originally adsorbate-free Si(100) with buckled dimer rows in p(2×2) order, with 13.5 Br nm⁻² added by adsorption, removal of one surface atom as SiBr2(g), cell area 1.18 nm² / r²SCAN+rVV10 (remark: not checked against measurements; a rebuilt layer, which a real surface needn't reach; an upper bound) / lowest removal energy found among the sites, with any ligands supplied by the surface 1.76 eV
AlN(10-10), with one F on each top Al and one H on each top N, after replacing 4.3 N per nm² by 3 F each, removal of one surface atom as AlF3(g), 0.93 nm² cell / r²SCAN+rVV10 (remark: not checked against measurements; a rebuilt layer, which a real surface needn't reach; an upper bound) / lowest removal energy found among the sites, with any ligands supplied by the surface 3.28 eV
hydroxylated rutile SnO2(110), with 4.7 terminal OH and 4.7 bridging OH per nm², after adsorbing 4.7 HF per nm², removal of one surface atom as H2O(g), 1.29 nm² cell / r²SCAN+rVV10 (remark: not checked against measurements; an upper bound; sensitive to the slab's thickness) / lowest removal energy found among the sites, with any ligands supplied by the surface 0.96 eV
tungsten (110) surface, bare before adsorption, with 28.3 × 10¹⁴ F atoms/cm² adsorbed, removal of one surface atom as WF5(g), cell area 0.85 nm² / r²SCAN+rVV10 (remark: not checked against measurements; a rebuilt layer, which a real surface needn't reach; an upper bound) / lowest removal energy found among the sites, with any ligands supplied by the surface 2.06 eV
initially bare TiN(100), after adsorbing 5.6 Cl per nm², removal of one surface atom as TiCl4(g), 0.71 nm² cell / RPBE//r²SCAN+rVV10 (remark: not checked against measurements; an upper bound) / lowest removal energy found among the sites, with any ligands supplied by the surface 2.94 eV
initially bare InP(110), after adsorbing 2.7 F per nm², removal of one surface atom as PF3(g), 1.47 nm² cell / RPBE//r²SCAN+rVV10 (remark: not checked against measurements; a rebuilt layer, which a real surface needn't reach; an upper bound) / lowest removal energy found among the sites, with any ligands supplied by the surface 0.96 eV
Si0.5Ge0.5(100)-(2×1), with one H on each dimer atom, after adsorbing 1.6 O per nm², removal of one surface atom as GeO(g), 1.23 nm² cell / HSE06//r²SCAN+rVV10 (remark: not checked against measurements; a rebuilt layer, which a real surface needn't reach; an upper bound; one random arrangement of the alloy) / lowest removal energy found among the sites, with any ligands supplied by the surface 4.96 eV
rearranged OH-bearing amorphous InGaZnO4 surface at an adsorbed HCl coverage of 5.2 nm⁻², removal of one surface atom as H2O(g), cell area 1.16 nm² / rev-vdW-DF2//r²SCAN+rVV10 (remark: not checked against measurements; a rebuilt layer, which a real surface needn't reach; an upper bound; one patch of a glass that a learned potential made) / lowest removal energy found among the sites, with any ligands supplied by the surface 0.76 eV
aluminum (110) surface, bare before adsorption, with 1.1 × 10¹⁴ I atoms/cm² adsorbed, removal of one surface atom as AlI(g), cell area 0.90 nm² / r²SCAN+rVV10 (remark: not checked against measurements; an upper bound) / lowest removal energy found among the sites, with any ligands supplied by the surface 2.74 eV
originally adsorbate-free Ge(100) with buckled dimer rows in p(2×2) order, with 9.4 F nm⁻² added by adsorption, removal of one surface atom as GeF(g), cell area 1.28 nm² / RPBE//r²SCAN+rVV10 (remark: not checked against measurements; a rebuilt layer, which a real surface needn't reach; an upper bound) / lowest removal energy found among the sites, with any ligands supplied by the surface 2.69 eV
initially bare RuAl(110), after adsorbing 23.9 F per nm², removal of one surface atom as RuF5(g), 1.00 nm² cell / r²SCAN+rVV10 (remark: not checked against measurements; a rebuilt layer, which a real surface needn't reach; an upper bound; r2SCAN+rVV10's magnetism here may be an artefact) / lowest removal energy found among the sites, with any ligands supplied by the surface 12.35 eV
initially bare GaAs(110), after adsorbing 5.9 Cl per nm², removal of one surface atom as GaCl(g), 1.35 nm² cell / RPBE//r²SCAN+rVV10 (remark: not checked against measurements; a rebuilt layer, which a real surface needn't reach; an upper bound) / lowest removal energy found among the sites, with any ligands supplied by the surface 1.19 eV
hydroxylated monoclinic HfO2(001), with 7.6 bridging OH per nm², after replacing 7.6 OH per nm² by F, removal of one surface atom as HfF4(g), 1.05 nm² cell / RPBE//r²SCAN+rVV10 (remark: not checked against measurements; an upper bound) / lowest removal energy found among the sites, with any ligands supplied by the surface 3.52 eV
initially bare Ag(111), after adsorbing 10.4 Cl per nm², removal of one surface atom as Ag(g), 0.86 nm² cell / r²SCAN+rVV10 (remark: not checked against measurements; a rebuilt layer, which a real surface needn't reach; an upper bound) / lowest removal energy found among the sites, with any ligands supplied by the surface 3.31 eV
copper (111) surface, bare before adsorption, with 18.2 × 10¹⁴ S atoms/cm² adsorbed, removal of one surface atom as Cu(g), cell area 0.66 nm² / RPBE//r²SCAN+rVV10 (remark: not checked against measurements; a rebuilt layer, which a real surface needn't reach; an upper bound) / lowest removal energy found among the sites, with any ligands supplied by the surface 3.50 eV
initially bare GaN(10-10) surface at HCl coverage of 4.1 nm⁻², removal of one surface atom as NH3(g), cell area 0.99 nm² / HSE06//r²SCAN+rVV10 (remark: not checked against measurements; an upper bound) / lowest removal energy found among the sites, with any ligands supplied by the surface 5.84 eV
fluorinated ZnO(0001) (wurtzite, starting from 5.6 bridging F/nm², 5.5 O/nm² removed, 2 F added per removed O), removal of one surface atom as ZnF2(g), cell area 1.08 nm² / rev-vdW-DF2//r²SCAN+rVV10 (remark: not checked against measurements; an upper bound; the polar slab has an unscreened field) / lowest removal energy found among the sites, with any ligands supplied by the surface 3.26 eV
initially bare MgO(100), after adsorbing 8.5 HF per nm², removal of one surface atom as H2O(g), 1.41 nm² cell / HSE06//r²SCAN+rVV10 (remark: not checked against measurements; a rebuilt layer, which a real surface needn't reach; an upper bound) / lowest removal energy found among the sites, with any ligands supplied by the surface 0.78 eV
hydroxylated anatase TiO2(001), with 4.7 terminal OH per nm², after adsorbing 6.2 HF per nm², removal of one surface atom as TiF4(g), 1.28 nm² cell / RPBE//r²SCAN+rVV10 (remark: not checked against measurements; a rebuilt layer, which a real surface needn't reach; an upper bound) / lowest removal energy found among the sites, with any ligands supplied by the surface 1.11 eV
monolayer MoS2, after replacing 8.6 S per nm² by F, removal of one surface atom as SF4(g), 1.40 nm² cell / rev-vdW-DF2//r²SCAN+rVV10 (remark: not checked against measurements; a rebuilt layer, which a real surface needn't reach; an upper bound; its electronic state is in doubt) / lowest removal energy found among the sites, with any ligands supplied by the surface 13.56 eV
bare diamond(100), with symmetric dimers (2×1), removal of one surface atom as C(g), cell area 1.01 nm² / rev-vdW-DF2//r²SCAN+rVV10 (remark: not checked against measurements; an upper bound; its electronic state is in doubt; r2SCAN+rVV10's magnetism here may be an artefact) / lowest removal energy found among the sites, with any ligands supplied by the surface 10.45 eV
molybdenum (110) surface, bare before adsorption, with 14.3 × 10¹⁴ Cl atoms/cm² adsorbed, removal of one surface atom as MoCl3(g), cell area 0.84 nm² / rev-vdW-DF2//r²SCAN+rVV10 (remark: not checked against measurements; a rebuilt layer, which a real surface needn't reach; an upper bound) / lowest removal energy found among the sites, with any ligands supplied by the surface 1.21 eV
nickel (100) surface, bare before adsorption, with 8.3 × 10¹⁴ S atoms/cm² adsorbed, removal of one surface atom as Ni(g), cell area 0.96 nm² / rev-vdW-DF2//r²SCAN+rVV10 (remark: not checked against measurements; an upper bound; its electronic state is in doubt) / lowest removal energy found among the sites, with any ligands supplied by the surface 6.13 eV
α-Al2O3 (0001), hydroxylated to 15.3 bridging OH per nm², with 4.4 HF adsorbed per nm², removal of one surface atom as AlF3(g), cell area 1.37 nm² / r²SCAN+rVV10 (remark: not checked against measurements; a rebuilt layer, which a real surface needn't reach; an upper bound) / lowest removal energy found among the sites, with any ligands supplied by the surface 4.85 eV
rhodium (100) surface, bare before adsorption, with 7.0 × 10¹⁴ O atoms/cm² adsorbed, removal of one surface atom as Rh(g), cell area 1.15 nm² / r²SCAN+rVV10 (remark: not checked against measurements; an upper bound; its electronic state is in doubt; r2SCAN+rVV10's magnetism here may be an artefact) / lowest removal energy found among the sites, with any ligands supplied by the surface 6.50 eV
OH-terminated 4H-SiC(0001) (one OH per surface Si) with 6.1 OH/nm² replaced by F, removal of one surface atom as SiF4(g), cell area 0.98 nm² / rev-vdW-DF2//r²SCAN+rVV10 (remark: not checked against measurements; an upper bound; on the hexagonally stacked one of this polytype's two terraces; the starting surface has a lower form) / lowest removal energy found among the sites, with any ligands supplied by the surface 9.02 eV
TaN(100) slab (cubic polymorph), initially bare, with Cl surface coverage of 20.8 atoms per square nanometre, removal of one surface atom as TaCl(g), cell area 0.77 nm² / rev-vdW-DF2//r²SCAN+rVV10 (remark: not checked against measurements; a rebuilt layer, which a real surface needn't reach; an upper bound; r2SCAN+rVV10's magnetism here may be an artefact; the slab may be too thin; the starting surface has a lower form) / lowest removal energy found among the sites, with any ligands supplied by the surface 7.41 eV
iridium (100) surface, bare before adsorption, with 6.8 × 10¹⁴ H atoms/cm² adsorbed, removal of one surface atom as Ir(g), cell area 1.18 nm² / rev-vdW-DF2//r²SCAN+rVV10 (remark: not checked against measurements; an upper bound) / lowest removal energy found among the sites, with any ligands supplied by the surface 8.42 eV